crystal	space group	case	functional	remark	top optical phonon [cm⁻¹]
Si3Ge5	Pmm2	+1.5% biaxial strain in the (100) plane, other dimensions held	GFN1-xTB (tight binding)	without LO-TO splitting	371